Simulation summary

- chalcopyrite copper gallium selenide, -0.8% biaxial strain in the (110) plane: PBEsol energy at which optical absorption first reaches 10 per micrometre 1.526 eV, reflectance R at λ = 589 nm 34.51 %, index of refraction at 589 nm 3.172, Im(ñ) at 589 nm 1.403, index of refraction at 193 nm 2.045, Im(ñ) at 193 nm 2.072; vs experiment: unstrained CuGaSe2 (I-42d): refractive index = 2.74 (single crystal, at 2480 nm, at 0.5 eV)
- ordered K0.25Rb0.75LiTe (Pmm2): evGW0@r²SCAN computed VBM–CBM gap 3.87 eV